Calculated properties

NbRu<sub>3</sub> (space group Pmm2); MACE-MPA-0 (machine-learned potential); mean atomic volume 15 Å³ per atom
Bi<sub>2</sub>Ni (space group C2/m); rev-vdW-DF2; mean atomic volume 25 Å³ per atom
CsKSe (space group P4<sub>2</sub>/mmc); r2SCAN; mean atomic volume 45 Å³ per atom
Al<sub>3</sub>As<sub>5</sub>Ga<sub>2</sub> (space group Cm), under uniaxial strain of -2.4% in the [100] direction; vdW-DF3-opt1; total energy per atom referenced to zero strain 5.276 meV atom⁻¹; uniaxial tensile stress (negative in compression) -2.983 GPa